{"compound": "hexagonal LuGaO3", "space_group": "P63cm", "system": "(11-20) surface plane", "method": "r2SCAN meta-GGA", "ionisation energy [eV]": 6.21}
{"compound": "tetragonal In2MoO6", "space_group": "P42/mnm", "system": "(110) surface plane", "method": "r2SCAN meta-GGA", "ionisation energy [eV]": 7.13}